DFT results

With DFT-PBEsol, we obtain for ScOs2 [P63/mmc] a heat of formation of -0.36 eV per atom.